{"compound": "HfNbC₂", "space_group": "R3̄m, No. 166", "system": "+2% (112̄0) biaxial strain", "method": "DFT (PBEsol)", "volume [Å³ per atom]": 12}
{"compound": "CaBiO₂I", "space_group": "I4mm, No. 107", "method": "MACE-MPA-0 (machine-learned potential)", "energy of formation [eV per atom]": -2.0}
{"compound": "ordered Cs₀.₂₅Rb₀.₇₅HSe", "space_group": "P1, No. 1", "system": "ε_[100] = -1%, uniaxial", "method": "r2SCAN+D3(BJ)-ATM", "mean electronic relative permittivity": 2.867, "long-wavelength refractive index (mean over directions)": 1.693}
{"compound": "Pd₃In₂", "space_group": "I4/mmm, No. 139", "method": "r2SCAN meta-GGA", "energy of formation [eV per atom]": -0.6}
{"compound": "Ba2Nb2Se2OF2", "space_group": "I4/mmm", "method": "r2SCAN meta-GGA", "remark": "doubtful", "density of states within about 0.2 eV of the Fermi level [states/eV per atom]": 0.423}
{"compound": "VCrB₄", "space_group": "Pmmm, No. 47", "method": "r2SCAN meta-GGA", "volume [Å³ per atom]": 8}
{"compound": "ZrMoN₂", "space_group": "Pmmn, No. 59", "system": "lattice parameters set to ZrTiN₂ values", "method": "HSE06 hybrid DFT", "calculated band gap [eV]": 0.0}
{"compound": "MgZnSSe", "space_group": "P-4m2", "system": "+3% biaxial strain in the (001) plane, other dimensions held", "method": "r2SCAN+D4", "lowest optical phonon at the zone centre (negative if imaginary) [cm⁻¹]": 60.52, "mean electronic relative permittivity": 4.900, "long-wavelength refractive index (mean over directions)": 2.214, "birefringence (extraordinary less ordinary index)": -0.047}
{"compound": "TiW", "space_group": "Fd3̄m, No. 227", "method": "DFT (PBEsol)", "energy of formation [eV per atom]": 0.0}
{"compound": "Ag₂GeSeTe₂", "space_group": "Cmc2₁, No. 36", "method": "DFT (PBEsol)", "bulk modulus [GPa]": 50}
{"compound": "Ni₂Al", "space_group": "Cmc2₁, No. 36", "method": "r2SCAN+rVV10", "volume [Å³ per atom]": 12}
{"compound": "ordered Pb₂CdS₁.₅Se₁.₅", "space_group": "C2/m, No. 12", "system": "ε_[010] = +0.75%, uniaxial", "method": "GW (G₀W₀@r2SCAN)", "calculated smallest direct gap [eV]": 1.173}
{"compound": "RbMgH₃", "space_group": "R3̄m, No. 166", "method": "r2SCAN meta-GGA", "mean electronic relative permittivity": 3.098, "long-wavelength refractive index (mean over directions)": 1.760, "birefringence (extraordinary less ordinary index)": 0.023}
{"compound": "FrBiBr₆", "space_group": "R3̄, No. 148", "method": "PBE0-1/3+SOC", "calculated smallest direct gap [eV]": 2.541}
{"compound": "SrPb₂Bi", "space_group": "P4/mmm, No. 123", "system": "under biaxial strain of +1.6% in the (110) plane, other dimensions fixed", "method": "HSE06 hybrid DFT", "mean Fermi velocity [10⁵ m/s]": 6.843, "energy relative to the unstrained cell [meV/atom]": 4.016, "mean in-plane stress, positive in tension [GPa]": 1.316}
{"compound": "Zr₂InC", "space_group": "R3m, No. 160", "system": "lattice parameters set to Nb₂InC values", "method": "r2SCAN meta-GGA", "density of states within about 0.2 eV of the Fermi level [states/eV per atom]": 0.279, "mean Fermi velocity [10⁵ m/s]": 5.324, "Drude plasma energy (mean over directions) [eV]": 3.932, "Drude plasma energy (in the basal plane) [eV]": 4.686, "Drude plasma energy (along c) [eV]": 1.571, "resistivity times mean free path, ρλ (mean over directions) [10⁻¹⁶ Ω m²]": 20.87}
{"compound": "HfZrS3Te", "space_group": "P3m1", "system": "+0.75% biaxial strain in the (0001) plane", "method": "optB88-vdW", "volume [Å³ per atom]": 25}
{"compound": "ordered Sc₂Hf₀.₅Ti₀.₅Ir₃", "space_group": "C2/m, No. 12", "system": "-0.5% (100) biaxial strain", "method": "HSEsol", "calculated band gap [eV]": 0.0}
{"compound": "TaAl₂", "space_group": "P4/nmm, No. 129", "method": "r2SCAN+SOC", "calculated band gap [eV]": 0.0}
{"compound": "TiNbSnC", "space_group": "P-6m2", "method": "PET-OMat-S (machine-learned potential)", "shear modulus (Hill average) [GPa]": 87.05, "Young's modulus (Hill average) [GPa]": 217.8, "elastic constant C11 [GPa]": 245.3, "elastic constant C12 [GPa]": 79.96, "elastic constant C13 [GPa]": 101.4, "elastic constant C33 [GPa]": 260.0}
{"compound": "IrPdNi₂Ge₂", "space_group": "P4mm, No. 99", "method": "WC", "density of states within about 0.2 eV of the Fermi level [states/eV per atom]": 0.425}
{"compound": "LaRh₂Si₂N", "space_group": "I4/mmm, No. 139", "method": "MACE-MPA-0 (machine-learned potential)", "volume [Å³ per atom]": 16}
{"compound": "CsAgTe", "space_group": "P6̄m2, No. 187", "method": "PET-MAD-S 1.6 (machine-learned potential)", "remark": "without LO-TO splitting", "top optical phonon [cm⁻¹]": 130}
{"compound": "SrMgIn₂Al", "space_group": "I4̄m2, No. 119", "method": "DFT (PBEsol)", "bulk modulus [GPa]": 45}